| Formula | Functional | Remark | log10 of the forward rate constant in s⁻¹ at 200 °C | log10 of the forward rate constant in s⁻¹ at 300 °C | log10 of the forward rate constant in s⁻¹ at 400 °C | log10 of the reverse rate constant in s⁻¹ at 300 °C, per site at unit coverages |
|---|---|---|---|---|---|---|
| H-transfer step from adsorbed CH3C(O)O to the Ir(100) surface, CH3C(O)O* → CH2C(O)O* + H* | harmonic transition-state theory on optB88-vdW//rev-vdW-DF2 | the same calculation in rev-vdW-DF2 missed its lab check on barriers | 2.1 | 3.7 | 4.9 | 4.3 |
| CHCC(O)CHCHCC* dissociation into CCCHCHCO* and CHC* on Rh(100) | harmonic transition-state theory on r2SCAN+rVV10//rev-vdW-DF2 | the same calculation in rev-vdW-DF2 missed its lab check on barriers | 5.4 | 6.8 | 7.8 | -1.4 |